Q: What does DFT (r2SCAN) give for Hg2AsBr in R-3m?
A: The enthalpy of formation is -0.12 eV atom⁻¹.